ordered Hg₀.₅Zn₀.₅Se (Cm, no. 8), -1.5% [11-20] uniaxial strain / r2SCAN / computed band gap Eg: 0.17 eV
ZrTaSe2Te2 (P-3m1), at 2 GPa / optB86b-vdW / computed band gap Eg: 0.00 eV
Ru₅Cu₃Ni (Imm2, no. 44) / r2SCAN / computed band gap Eg: 0.00 eV
Al₃CoRh₂ (P4/mmm, no. 123) / HSE06 / computed band gap Eg: 0.00 eV